Pd on Al's site in alpha-Al2O3 (R-3c) (charge 0, spin 1/2, about C1 symmetry, nucleus: Pd with 6 O at 1.98 to 2.14 Å, part of the defect and with the most spin) was studied in PBEsol on HSE06 geometries (remark: transition-metal guests' couplings missed their lab check; the orbital term is left out, and may be large), where its b(¹⁰⁵Pd) [A∥ = a + 2b] equals -36.9 MHz.